First-principles data

Formula & System & Method & Remark & Result \\
\hline
a regular Ge-Ge bond with added F near the interface of nitrided GeO2 on Ge(001) & 1.1 Å into the Ge from interface 2 & HSE06 & one site in one model; the passivant doesn't stay bonded at the defect; this method missed its lab check & ε(+1/-1) − E_VBM, Ge 0.37 eV \\
interstitial H near the interface of SiO2 on Ge(001) & 2.4 Å into the amorphous SiO2 from interface 2, bonded to 1 O at charge +1, bonded to 1 H at charge -1 & HISS & one site in one model; the defect moves or rebonds away from this site; its depth differs with its charge; the same calculation in HSE06 missed its lab check & ε(+1/-1) − E_VBM, Ge 0.64 eV \\
an O vacancy with added H near the interface of Al2O3 on Ge(001) & 0.4 Å into the amorphous Al2O3 from interface 1, the upper (001) face of Ge against Al2O3 & TASK & one site in one model; a metastable level in HSE06; includes a wider rearrangement of the stack; its rebonding leaves an atom further out short of a bond; the same calculation in HSE06 missed its lab check & ε(0/-1) − E_VBM, Ge 0.05 eV \\
interstitial H near the interface of HfO2 on Ge(001) & 5.3 Å into the Ge from interface 2, the lower (001) face of Ge against HfO2, bonded to 2 Ge at charge +1, bonded to 1 Ge at charge -1 & HSE06 & one site in one model; a metastable level; this method missed its lab check & ε(0/-1) − E_VBM, Ge 0.22 eV; E_CBM(Ge) − ε(0/-1) 0.44 eV; thermodynamic transition level ε(0/-1) relative to the valence band maximum of amorphous HfO2 2.08 eV; E_C − E_t (0/-1, a-HfO2) 3.48 eV \\